Calculated properties

According to HSE, interstitial C near the interface of amorphous Al2O3 on amorphous InGaZn4O7 (5.7 Å into the amorphous InGaZn4O7 from interface 2, bonded to 3 O at charge +4, bonded to 1 In + 2 O at charge +2) (remark: one site in one model; shallow levels aren't counted; includes a wider rearrangement of the stack; its depth differs with its charge) has a stable charge state across the a-InGaZn4O7 band gap of 4 e.